Computed values

K3Mn2I8 [R-3m] by r2SCAN+U+rVV10 -> avg. Bader vol. (K) 25.3 Å3, avg. Bader vol. (Mn) 15.4 Å3, avg. Bader vol. (I) 55.4 Å3
Mg2 Ru1 Sc2 [I4/mmm, #139] by DFT-r2SCAN -> plasma frequency ω_p 4.44 eV, rms band velocity at the Fermi level 5.86 ×10⁵ m/s, ρ_0λ product 15.3 ×10⁻¹⁶ Ω m², lowest plasma frequency ω_p 4.01 eV, largest principal plasma frequency 5.20 eV, ρλ product along the best axis 11.0 ×10⁻¹⁶ Ω m²
Ta1 V6 W5 [Immm, #71] by DFT-r2SCAN -> R(450 nm) 55 %, R(550 nm) 55 %, R(633 nm) 54 %, R(650 nm) 54 %
La2 O9 Si3 [C2/m, #12] by DFT-r2SCAN -> CBM effective mass 9.80 m₀